Computed values

At the GGA-PBEsol level, the (110) surface of CaLa4Ag5 (P4/mmm) (5.2 Å film) shows a workfunction of 2.80 eV.
At the GGA-PBEsol level, the (010) facet of intermetallic Au4Al (No. 65) (19.5 Å film) shows a workfunction of 5.08 eV.